Computed values

Hf2CuGa (space group Fm-3m) by r2SCAN+SOC (remark: doubtful) → average band velocity magnitude at E_F 3.005 10⁵ m/s
L12 Pd3Ag by vdW-DF2 (remark: doubtful) → average band velocity magnitude at E_F 2.634 10⁵ m/s
PdNiAuIn (space group Pmmm, orthorhombic), (001) plane strained biaxially by -2% by WC (remark: doubtful) → average band velocity magnitude at E_F 4.135 10⁵ m/s
CsCl-type FeSi, (110) plane strained biaxially by +2% by TM (remark: doubtful) → average band velocity magnitude at E_F 1.473 10⁵ m/s
MgZr3 (space group I4/mmm) by r2SCAN+D3(BJ) (remark: doubtful) → average band velocity magnitude at E_F 2.524 10⁵ m/s
α-VIr (space group Cmmm, orthorhombic), [100] axis strained uniaxially by -1.5% by PBEsol → average band velocity magnitude at E_F 2.727 10⁵ m/s, strain energy 2.604 meV/atom, σ (uniaxial, tension positive) -4.412 GPa
TiRhPtAl (space group I-4m2, tetragonal) by PBEsol → average band velocity magnitude at E_F 2.822 10⁵ m/s, VRH shear modulus G 84.21 GPa, Hill Young's modulus E_H 223.6 GPa, C11 280.9 GPa, C12 192.6 GPa, C13 168.3 GPa
La2ZnSn (space group Pmm2, orthorhombic) by r²SCAN → average band velocity magnitude at E_F 3.061 10⁵ m/s, unscreened plasma energy averaged over polarisation directions 2.933 eV, direction-averaged ρλ 24.47 10⁻¹⁶ Ω m²
Ti3Au (space group I4/mmm, tetragonal), constrained to the Ti3Cu lattice by OFR2 (remark: doubtful) → average band velocity magnitude at E_F 1.935 10⁵ m/s
ω-Ti, [1-100] axis strained uniaxially by -1.2% by SG4 → average band velocity magnitude at E_F 2.321 10⁵ m/s, strain energy 1.582 meV/atom, σ (uniaxial, tension positive) -1.970 GPa
AgGaSn2 (space group P4/mmm, tetragonal) by HSEsol (remark: doubtful) → average band velocity magnitude at E_F 10.07 10⁵ m/s
TaSi (space group Cmcm, orthorhombic) by HISS (remark: doubtful) → average band velocity magnitude at E_F 7.459 10⁵ m/s
AuInAg2 (space group P4mm, tetragonal), constrained to the AuInSn2 lattice by HSE06 (remark: doubtful) → average band velocity magnitude at E_F 10.01 10⁵ m/s
TiZn (space group P4/nmm, tetragonal), constrained to the TiAg lattice by WC (remark: doubtful) → average band velocity magnitude at E_F 2.712 10⁵ m/s
Cu2In (space group R3m, rhombohedral), constrained to the Ag2In lattice by HSE06 (remark: doubtful) → average band velocity magnitude at E_F 11.74 10⁵ m/s
ScZrRuAu (space group P4mm, tetragonal) by r²SCAN (remark: doubtful) → average band velocity magnitude at E_F 4.201 10⁵ m/s
AuIn (space group I4_1/amd, tetragonal) by HISS (remark: doubtful) → average band velocity magnitude at E_F 12.69 10⁵ m/s
TiTaNbRh (space group F-43m), on the lattice of TiTaMoRh by LDA (remark: doubtful) → average band velocity magnitude at E_F 3.346 10⁵ m/s
TiPtNiZn (space group I-4m2, tetragonal), [100] axis strained uniaxially by -2.25% by LDA → average band velocity magnitude at E_F 1.566 10⁵ m/s, strain energy 1.406 meV/atom, σ (uniaxial, tension positive) -1.554 GPa
NbGa (space group Cmcm, orthorhombic), (010) plane strained biaxially by -1% by r²SCAN → average band velocity magnitude at E_F 4.631 10⁵ m/s, strain energy 3.514 meV/atom, mean in-plane stress (negative in compression) -3.412 GPa
Ni2CuIn (space group P4/mmm, tetragonal) by SCAN (remark: doubtful) → average band velocity magnitude at E_F 4.028 10⁵ m/s
LaBr2 (space group R3m, rhombohedral), (0001) plane strained biaxially by +2.4%, remaining dimensions unchanged by optB88-vdW → average band velocity magnitude at E_F 0.897 10⁵ m/s, strain energy 6.743 meV/atom, mean in-plane stress (negative in compression) 1.337 GPa
LaScS2 (space group R3m, rhombohedral), constrained to the LaYS2 lattice by rSCAN (remark: doubtful) → average band velocity magnitude at E_F 2.990 10⁵ m/s
Cu2PtNi (space group Pmmm, orthorhombic) by LDA → average band velocity magnitude at E_F 2.582 10⁵ m/s